Compound; Space group; Theory; Remark; Formation energy [eV/atom]
Cu2HgTiSe4; I-42m; PBEsol; -; -0.4
Pb5STe4; R-3m; MACE-MPA-0 (machine-learned potential); -; -0.4
CsF7LuSc; Amm2, #38; LDA; doubtful: it includes the strain energy of another functional's geometry; -4.0
Ti2Mo2C3; C2/m; PBEsol; -; -0.6
CuHfSc; P4/nmm, #129; PBEsol; -; -0.1
CdRuNiPb; F-43m; HSE06; -; 0.2
S5TeZr3; P3m1, #156; r²SCAN+D3(BJ)-ATM; -; -1.7
Br4Cl2CsInZn; C2, #5; LDA; doubtful: it includes the strain energy of another functional's geometry; -1.4
CdSbSe3; R-3, #148; MACE-MPA-0+D3(BJ) (machine-learned potential); -; -0.2
BaGa4Zn3; P4/mmm, #123; AM05; -; -0.2
CuGaLaNi; R3m, #160; rev-vdW-DF2; doubtful: it includes the strain energy of another functional's geometry; -0.4
Co3O4Sr; P4/mmm, #123; PBEsol; -; -1.2
AuHgPd4Zr2; Cmmm, #65; r²SCAN+D3(BJ); -; -0.7
CoGe2NiSi2; R3m, #160; SevenNet-l3i5 (machine-learned potential); -; -0.3
SnGeSi4; P3m1; HSE06; -; 0.1
Al4GaP3Se3; Pmm2; rSCAN; -; -0.8
Au2CaGeSe2Te2; C2, #5; LDA; doubtful: it includes the strain energy of another functional's geometry; -0.4
Al3AsN2; P3m1, #156; rev-vdW-DF2; -; -0.9
Au2MgTa; I4/mmm, #139; r2SCAN; -; -0.1
Ca2CsP2Rb; P4mm, #99; LDA; -; -0.9
Mn3Mo2Si; R-3m, #166; SevenNet-l3i5 (machine-learned potential); -; -0.2
Sc3Zr; Pm-3m, #221; r2SCAN; -; 0.0
Ga3HfZn3; R-3m, #166; PET-MAD-S 1.6 (machine-learned potential); -; -0.2
As4B3In; P-4m2, #115; r2SCAN; -; 0.1